Calculated properties

| compound | space group | case | functional | remark | common logarithm of the equilibrium Cl-to-host atom ratio in solid solution at 100 °C | common logarithm of the equilibrium Cl-to-host atom ratio in solid solution at 400 °C | common logarithm of the equilibrium Cl-to-host atom ratio in solid solution at 800 °C |
|---|---|---|---|---|---|---|---|
| W | Pm-3n | Cl–vacancy complex, ground-state W site, vacancies at equilibrium, Cl2 pressure 1 bar, ignoring compound formation | RPBE on rescaled r²SCAN geometries | not checked against measurements | -68.0 | -39.5 | -26.2 |